Simulation summary

According to rSCAN, β-tridymite SiO2 [P63/mmc] has a theoretical bandgap energy of 6.0 eV. As measured, SiO2 (hexagonal, P3121) has a band gap of 8.9 eV (direct).
At the PBE+D3(BJ) level, a freestanding sheet of SiV2MoO10 [P-4] (number of layers: 1) shows a theoretical bandgap energy of 1.9 eV.